Calculated properties

Q: What does r2SCAN give for In5P3AsSb (Cm)?
A: The min. In–1NN distance is 2.561 angstrom and the longest In bond length in the first coordination shell is 2.806 angstrom.

Task: estimate the r2SCAN result for ScInAl2N4 (C2/m).
Answer: min. In–1NN distance 2.257 angstrom and longest In bond length in the first coordination shell 2.270 angstrom

Task: estimate the r2SCAN result for BiInS3 (P2_1/m).
Answer: min. In–1NN distance 2.620 angstrom and longest In bond length in the first coordination shell 2.705 angstrom

Q: What does r2SCAN give for SrIn2I4 (C2/m)?
A: The min. In–1NN distance is 3.283 angstrom and the longest In bond length in the first coordination shell is 4.183 angstrom.

Q: What does r2SCAN give for YInSc2Al2N6 (Cm)?
A: The min. In–1NN distance is 2.255 angstrom and the longest In bond length in the first coordination shell is 2.382 angstrom.

Task: estimate the r2SCAN result for InAl3N3As (Pm).
Answer: min. In–1NN distance 2.190 angstrom and longest In bond length in the first coordination shell 2.517 angstrom